Simulation summary

Q: What does PBE0-D3(BJ)//ωB97X-D3(BJ) give for the gas-phase dissociative ionization e⁻ + SiCpH3 → SiH3 + Cp⁺ + 2 e⁻ (remark: not checked against measurements)?
A: The thermodynamic threshold (T = 0 K) is 11.11 eV.

Q: What does r²SCAN+rVV10 give for dicobalt hexacarbonyl tert-butylacetylene adsorbed on bare TiN(100) (0.56 intact molecules per nm²) (remark: partly dissociated, with a bond stretched by over 18%)?
A: The shortest Co(adsorbate)-Ti(surface) bond length is 2.93 angstrom, the shortest O(adsorbate)-Ti(surface) bond length is 2.23 angstrom, the largest Co-Co bond length change upon adsorption is 0.713 angstrom, the largest Co-C bond length change upon adsorption is 0.166 angstrom and the largest C-C bond length change upon adsorption is -0.044 angstrom.

Task: estimate the optB88-vdW//r²SCAN+rVV10 result for the reaction O-H* + MoCl5 → O-MoCl4* + HCl at a full inhibitor layer of butanoic acid (bound by nPrCOOH + OH* → C4H7O2* + H2O; 3.4 per nm²) on amorphous SiO2 with 4.1 OH per nm² (1.45 nm² cell) (remark: not checked against measurements; an unconfirmed saddle; one patch of a glass that a learned potential made; the slab has a lower form).
Answer: ΔETS (vs. separated reactants) 1.34 eV, transition-state energy relative to the adsorbed state 2.77 eV and inhibitor-induced shift in transition-state energy (inhibited minus uninhibited surface, each at its best site) 1.96 eV

Q: What does ωB97X-D3(BJ) give for YCl3 + SiH3 → YCl2 + SiH3Cl (abstraction, gas phase)?
A: The entropy of reaction at 298 K and 1 bar is 2.8 J/(mol K) and the zero-point energy difference (products minus reactants) is 10.3 kJ/mol.

Q: What does r²SCAN+rVV10 give for (cyclopentadienyl)tris(dimethylamido)hafnium adsorbed on a full inhibitor layer of 2,2,6,6-tetramethyl-3,5-heptanedione (enol) (bound by Hthd → C11H19O2* + ½ H2; 1.3 per nm²) on Cu (111), bare (1.48 nm² periodic slab model) (remark: not checked against measurements; the inhibitors move aside, over an unknown barrier)?
A: The molecular adsorption energy, E(surface + molecule) − E(surface) − E(molecule) is -0.97 eV.

Task: estimate the scalar-relativistic ωB97M-V result for an isolated pair of neutral Mg and K atoms (lowest electronic state found, classical scattering by the repulsive part of the potential, by centre-of-mass energy) (remark: not checked against measurements).
Answer: σm at 100 eV 3.23 Å², σm at 300 eV 1.61 Å², σm at 1000 eV 0.717 Å² and σm at 3000 eV 0.297 Å²

Q: What does one-shot HSE06 on r²SCAN+rVV10 orbitals and geometries give for a free-standing HfO2 slab (parent phase: antipolar orthorhombic Pbca, orientation: (010), cation layers: 6) (Miller indices referred to a 10.0 × 5.2 × 5.0 Å cell, under -1.5% biaxial strain, clean surfaces) (remark: not checked against measurements; the k-mesh can miss a band edge)?
A: The average ionization potential of the two surfaces is 8.48 eV, the Eea averaged over the two sides is 3.18 eV and the calculated VBM–CBM gap (counting any surface states) is 5.31 eV.

Q: What does r²SCAN-D4/SMD//B3LYP-D4 give for the process H2O + GaCl2(AsH2)(H2O) → AsH3 + GaCl2(OH)(H2O) in the aqueous phase (purely implicit solvation in pure water, undissociated molecules at 1 M) (remark: checked against only a few measurements)?
A: The ΔG at 25 °C is 1.2 kJ/mol.

Q: What does DFT (r2SCAN) give for an O atom (bonded to 1 In, 2 Ga and 1 Zn; to 2 Ga and 1 Zn without the defect; 2.32 Å from the defect) at interstitial H (charge -1; as a hydroxyl; nearest metals Zn at 2.3 Å, Zn at 2.5 Å, Ga at 2.6 Å, Zn at 2.6 Å and Ga at 2.7 Å) in amorphous InGaZnO4 (remark: not checked against measurements; a learned potential made the glass; metals trap two of the electrons, and in HSE06 such forms are almost never as stable as charge +1; without the cell's charged background, about 0.2 eV higher per unit of positive charge; with the core hole its sign may differ)?
A: The initial-state chemical shift of the O 1s binding energy from its mean in the defect-free film is 0.26 eV and the O 1s BE shift (initial state only, same atom, defective minus pristine) is 0.06 eV.

Q: What does HISS + transition-state theory with r²SCAN prefactors give for H_i defect in amorphous In-Zn oxide, cation ratio In:Zn = 5:1 (number of atoms: 174, sample index: 7) (remark: a learned potential made the glass; the activation energy is too high, to judge by measurements)?
A: The diffusion activation energy of the defect (charge state +1, 100–400 °C) is 1.34 eV and the log10 of the Arrhenius prefactor of the diffusivity in cm²/s for charge +1 between 100 and 400 °C is -1.0.

Task: estimate the PBE0-D3(BJ) on r²SCAN+rVV10 geometries result for the reaction La-O + H2O → La-OH + H-O of one molecule with one La-O bond in LaAlO3 glass (at one typical 2.67 Å bond of the attacked LaO7 unit, leaving-group O attached to 1 Al and 3 La, its other bonds at 100°, 102° and 103° to this one) (remark: a learned potential made the glass; the molecule falls apart with no barrier).
Answer: calculated product-state energy gap of the cell at the Gamma point 6.09 eV

Q: What does optB88-vdW//r²SCAN+rVV10 give for HfCl4 adsorbed on a full inhibitor layer of 1,3-dimethylimidazol-2-ylidene (bound by IMe → C5H7N2* + ½ H2; 3.8 per nm²) on Ru (0001), bare (1.57 nm² periodic slab model) (remark: not checked against measurements)?
A: The molecular adsorption energy, E(surface + molecule) − E(surface) − E(molecule) is -0.63 eV.

Q: What does PBE0-D3(BJ)//ωB97X-D3(BJ) give for the appearance of Cl⁺ from gaseous GeCl3(NCO) under electron impact (co-products: GeCl2(NCO) + 2 e⁻) (remark: not checked against measurements)?
A: The thermodynamic threshold (T = 0 K) is 16.76 eV.

Task: estimate the ωB97M-V//r²SCAN+rVV10 with a CCSD(T) cluster correction result for the etch step (*C)3Si(OH) + HF(g) + HF(g) → (*C)3SiF + HF(g) + H2O(g) (HF replacing OH, with a second HF as the proton's relay) on 4H-SiC(0001), with one OH on each top Si atom (in-plane supercell area: 0.98 nm2) (remark: not checked against measurements; on the hexagonally stacked one of this polytype's two terraces).
Answer: initial-state coadsorption energy E_coads for both molecules (negative values indicate binding) -0.93 eV, reaction energy at infinite separation of both reactants and products -0.13 eV, energy of reaction from the isolated reactants to the adsorbed products, without desorption -1.04 eV and desorption energy (E_des) of both product molecules 0.91 eV

Q: What does hybrid DFT (HSE06) give for H interstitial near the Al2O3–Si(001) interface (7.9 Å into the Si from interface 2, the lower (001) face of Si against Al2O3, bonded to 2 Si at charge +1, bonded to 1 Si at charge -1) (remark: one site in one model; this method missed its lab check)?
A: The Hubbard U of the defect level, U_eff, with q = 0 as the middle charge state is -0.10 eV.

Task: estimate the DFT (r2SCAN) result for the 90° Shockley partial dislocation in CdTe (No. 216) (dislocation with b = 1/6⟨112⟩ lying along ⟨110⟩ in the (111) slip plane, lowest-lying core structure located, periodic dipole model, 21 Å between cores) (remark: not checked against measurements; the cell has little or no gap, so it may not be converged).
Answer: shortest Cd–Te bond in the Cd dislocation core 2.73 angstrom and d_max(Cd–Te) at the Cd core 3.00 angstrom

Q: What does DFT (r2SCAN) give for Pca2₁ ZrO2 with 3.12% Mg on cation sites, compensated by vacancies on 1.56% of O sites ((111) film, equibiaxial strain -1%, one SQS realization (Zr31MgO63), lowest unconstrained path found for polarization switching in 32 f.u.) (remark: not checked against measurements)?
A: The transition-state energy for polarization switching, relative to the initial polar state is 26.5 meV per formula unit.

Task: estimate the r²SCAN+rVV10 result for nickel ad-atom on a free-standing InSe sheet one layer thick.
Answer: preferred charge state when the Fermi level lies at the middle of the band gap 1 e

Q: What does DFT (r2SCAN) give for H_i near the a-HfO2/a-In3GaZn2O8 interface (3.0 Å deep in the amorphous In3GaZn2O8 measured from interface #1, number of bonds: 1 to O for charge +1 e, 1 to Ga and 1 to In for charge -1 e) (remark: one site in one model; shallow levels aren't counted)?
A: The stable charge state across the a-In3GaZn2O8 band gap is 1 e.

Q: What does optB88-vdW on rev-vdW-DF2 geometries give for an ordered monolayer of the thiol C2H6S (R-SH → RS* + ½ H2, R = ethyl) on bare Co(0001) (5.44 molecules per nm², 2 per cell) (remark: not checked against measurements; uncertain by about 0.2 μB)?
A: The m_spin(coated FM slab) − m_spin(uncoated FM slab) is -0.5 μB per molecule.

Task: estimate the r²SCAN+rVV10 result for a Pca2_1 ZrO2 (011) slab in vacuum (12 cation layers) (polar along c, 1×2 lateral cell, O²⁻ excess on the positive face and equal deficit on the negative face, each 1 per 76 Å²) (remark: not checked against measurements).
Answer: layer-resolved ECoN, cation layer 7 from the positive (P+) polar surface 6.8, layer-resolved ECoN, cation layer 8 from the positive (P+) polar surface 6.8, layer-resolved ECoN, cation layer 9 from the positive (P+) polar surface 6.7, layer-resolved ECoN, cation layer 10 from the positive (P+) polar surface 6.5, layer-resolved ECoN, cation layer 11 from the positive (P+) polar surface 6.4 and layer-resolved ECoN, cation layer 12 from the positive (P+) polar surface 5.0

Q: What does r²SCAN+rVV10//rev-vdW-DF2 give for CH2 on CsCl-type RuSi(110) terminated by both Ru and Si (remark: the same calculation in rev-vdW-DF2 missed its lab check)?
A: The formation energy relative to CH4(g) and H2(g) is 1.29 eV.

Task: estimate the r²SCAN+rVV10 result for Ti-substituted Pca2₁ HfO2, 6.25% of cation sites (coherently strained (001) film, -1% biaxial, disorder represented by one Hf30Ti2O64 quasirandom cell, single ferroelectric domain, 1-axis long, 3-axis parallel to the fluorite-referenced polarization) (remark: not checked against measurements).
Answer: elastic stiffness coefficient c44 (Voigt notation) 99 GPa, elastic stiffness coefficient c55 (Voigt notation) 102 GPa and elastic stiffness coefficient c66 (Voigt notation) 149 GPa

Q: What does PBEsol + Boltzmann transport with electron-phonon scattering give for Cd3Y (No. 225) (remark: the same calculation in r2SCAN missed its lab check on Hall coefficients for a constant mean free path)?
A: The 295 K ordinary Hall coeff. (low field, − for electrons, + for holes) is -4.51 ×10⁻¹⁰ m³/C and the lattice-scattering-limited Hall mobility at 295 K is 32 cm²/Vs.